{"compound": "Li6Cd2ZnSi3Se12 (1 1 6) surface", "space_group": "I-4", "method": "band alignment (HSE06, as a correction to r2SCAN+rVV10)", "remark": "about 0.4 eV less on a face of like energy", "band-edge overpotential for oxygen evolution χ(O₂) at pH 7 (HSE06) [eV]": 1.86}
{"compound": "BaSrZnTeO6", "space_group": "F-43m", "system": "(111) surface, against: water", "method": "band alignment (HSE06, as a correction to r2SCAN+rVV10)", "remark": "from the mean of two faces 0.5 eV apart; about 1.4 eV more on a face of like energy; the crystal distorts in a learned potential", "band-edge overpotential for oxygen evolution χ(O₂) at pH 7 (HSE06) [eV]": 0.71}
{"compound": "(NH4)2ThW6(HS3)2(S2)4S2Cl12 (1 0 -1) surface", "space_group": "P-1", "system": "against: water", "method": "band alignment (HSE06, as a correction to r2SCAN+rVV10)", "remark": "about 0.8 eV more on a face of like energy", "band-edge overpotential for oxygen evolution χ(O₂) at pH 7 (HSE06) [eV]": 0.61}
{"compound": "AlSi7C7N", "space_group": "Pmn21", "system": "(010) surface", "method": "band alignment (HSE06, as a correction to r2SCAN+rVV10)", "remark": "from the mean of two faces 0.3 eV apart; about 0.3 eV less on a face of like energy", "band-edge overpotential for oxygen evolution χ(O₂) at pH 7 (HSE06) [eV]": 0.77, "min(HER margin, OER margin) at pH = 7 (HSE06, most stable surface) [eV]": 0.77}